Calculated properties

surface step Ir(acac)(CO)2* → Ir(CO)2* + acac* on the iridium (211) surface predosed with 7.7 O per nm², 1.82 nm² cell, acac: acetylacetonate / RPBE//rev-vdW-DF2 / ETS relative to the gas-phase reactant: 2.54 eV / ETS(covered) − ETS(clean), both relative to the gas phase: 4.59 eV
reaction Mo(CH2CHCH2)Cp(CO)2* → Mo(CH2CHCH2)Cp(CO)* + CO* on Mo(321) precovered with 1.8 CH2CHCH2 per nm², slab area 1.67 × 10⁻¹⁴ cm² per cell / r²SCAN+rVV10//rev-vdW-DF2 (remark: the same calculation in rev-vdW-DF2 missed its lab check on clean surfaces' barriers; the layer rearranges into a higher form than its reference, and a lower one may exist; the search may have missed a lower arrangement of the layer) / ETS relative to the gas-phase reactant: -5.44 eV / ETS(covered) − ETS(clean), both relative to the gas phase: 0.41 eV